Computed values

Formula; Symmetry; Theory; Remark; Enthalpy of formation [eV atom⁻¹]
TaNb2W5; Cmcm; PET-MAD-S 1.6 (machine-learned potential); -; -0.05
C11H20N2O3; P1; rVV10; -; -0.35
ZnInBiTe; R3m; r2SCAN+D3(BJ); doubtful: it includes the strain energy of another functional's geometry; -0.22
Fe4Co3PdB4; Amm2; PET-OMat-S (machine-learned potential); -; -0.21